Computed values

[r2SCAN+rVV10] KTl2TaCl8 [P-1]: average QTAIM atomic volume of K = 21.8 Å3, average QTAIM atomic volume of Tl = 32.3 Å3, average QTAIM atomic volume of Ta = 10.8 Å3, average QTAIM atomic volume of Cl = 31.5 Å3
[r2SCAN+rVV10] C14H11Cl2NO [Cc]: average QTAIM atomic volume of C = 10.1 Å3, average QTAIM atomic volume of H = 6.2 Å3, average QTAIM atomic volume of O = 16.5 Å3, average QTAIM atomic volume of N = 14.0 Å3, average QTAIM atomic volume of Cl = 29.8 Å3
[DFT (r2SCAN)] Ti5Mn3 [P4/mmm]: average QTAIM atomic volume of Ti = 12.0 Å3, average QTAIM atomic volume of Mn = 18.4 Å3
[DFT (r2SCAN)] Mg2In3Ga4 [P-1]: average QTAIM atomic volume of Mg = 7.5 Å3, average QTAIM atomic volume of In = 27.3 Å3, average QTAIM atomic volume of Ga = 24.3 Å3
[DFT (r2SCAN)] HoRh [Pm-3m]: average QTAIM atomic volume of Ho = 15.1 Å3, average QTAIM atomic volume of Rh = 23.6 Å3
[DFT (r2SCAN)] SrCuAsSe3 [P21/m]: average QTAIM atomic volume of Sr = 19.5 Å3, average QTAIM atomic volume of Cu = 13.6 Å3, average QTAIM atomic volume of As = 17.3 Å3, average QTAIM atomic volume of Se = 30.8 Å3
[r2SCAN+U] Ba4Cu3SnO9 [Pm-3n]: average QTAIM atomic volume of Ba = 22.6 Å3, average QTAIM atomic volume of Cu = 12.9 Å3, average QTAIM atomic volume of Sn = 9.5 Å3, average QTAIM atomic volume of O = 12.9 Å3
[r2SCAN+U+rVV10] K2Mn2Br7 [P-1]: average QTAIM atomic volume of K = 22.8 Å3, average QTAIM atomic volume of Mn = 12.8 Å3, average QTAIM atomic volume of Br = 39.0 Å3
[DFT (r2SCAN)] SrScNpO6 [P-31c]: average QTAIM atomic volume of Sr = 18.0 Å3, average QTAIM atomic volume of Sc = 8.6 Å3, average QTAIM atomic volume of Np = 13.3 Å3, average QTAIM atomic volume of O = 16.3 Å3
[r2SCAN+rVV10] Sn4SBr6 [C2/m]: average QTAIM atomic volume of Sn = 23.9 Å3, average QTAIM atomic volume of S = 25.2 Å3, average QTAIM atomic volume of Br = 35.4 Å3
[DFT (r2SCAN)] β-Rb2CO3 [Pnma]: average QTAIM atomic volume of Rb = 26.3 Å3, average QTAIM atomic volume of C = 3.6 Å3, average QTAIM atomic volume of O = 17.7 Å3
[r2SCAN+rVV10] RaBrCl [Pnma]: average QTAIM atomic volume of Ra = 30.1 Å3, average QTAIM atomic volume of Br = 39.1 Å3, average QTAIM atomic volume of Cl = 30.2 Å3